Compound  Symmetry  Theory  Remark  Result  experiment
HgCl  I4/mmm  PBE+D3  -  highest phonon frequency as q → 0 including the nonanalytic term 271 cm⁻¹  -
InTe  Fm-3m  BLYP  the same as without the splitting, since it is a metal in BLYP  highest phonon frequency as q → 0 including the nonanalytic term 51.6 cm⁻¹  -
brucite Mg(OH)2  -  r²SCAN0  -  highest phonon frequency as q → 0 including the nonanalytic term 3978 cm⁻¹  -
xenotime YbPO4  -  RPBE  the same as without the splitting, since it is a metal in RPBE  highest phonon frequency as q → 0 including the nonanalytic term 979 cm⁻¹  -
magnetite (Fe3O4)  Fd-3m  DFT (LDA)  the same as without the splitting, since it is a metal in LDA  highest phonon frequency as q → 0 including the nonanalytic term 641 cm⁻¹  -
KPb2Cl5  P2_1/c  HSE06+D3  it relaxed far from the starting structure  highest phonon frequency as q → 0 including the nonanalytic term 236 cm⁻¹  -
BiMnO3  C2/c  PBE+D3  the same as without the splitting, since it is a metal in PBE+D3  highest phonon frequency as q → 0 including the nonanalytic term 520 cm⁻¹  -
NaCl-type NaI  -  DFT (PBE)  -  highest phonon frequency as q → 0 including the nonanalytic term 163 cm⁻¹; ωLO(q → 0) 163 cm⁻¹  zone-centre LO phonon 180 cm⁻¹ (NaCl type, infrared reflection analysis)
wurtzite GaN  P6_3mc  B3LYP  -  highest phonon frequency as q → 0 including the nonanalytic term 734 cm⁻¹  zone-centre LO phonon 742 cm⁻¹ (wurtzite, 298 K, E1, Raman)
2H-WSe2  -  PBEsol, harmonic, on the crystal relaxed again in that  -  highest phonon frequency as q → 0 including the nonanalytic term 306 cm⁻¹  -
CsCl-type CsI  -  r²SCAN+D4  -  highest phonon frequency as q → 0 including the nonanalytic term 88.1 cm⁻¹; ωLO(q → 0) 88.1 cm⁻¹  zone-centre LO phonon 90 cm⁻¹ (CsCl type)
trippkeite (CuAs2O4)  -  DFT (r2SCAN)  with HSE06's ε∞  highest phonon frequency as q → 0 including the nonanalytic term 784 cm⁻¹  -
oldhamite (CaS)  -  PBE+D3  -  highest phonon frequency as q → 0 including the nonanalytic term 350 cm⁻¹; ωLO(q → 0) 350 cm⁻¹  zone-centre LO phonon 342 cm⁻¹
Aurivillius-phase SrBi2Nb2O9  Cmc2_1  r²SCAN0  -  highest phonon frequency as q → 0 including the nonanalytic term 930 cm⁻¹  -
Na2IrO3  C2/m  hybrid DFT (HSE06)  -  highest phonon frequency as q → 0 including the nonanalytic term 623 cm⁻¹  -
CuCrO2  R-3m  PBE0  -  highest phonon frequency as q → 0 including the nonanalytic term 780 cm⁻¹  -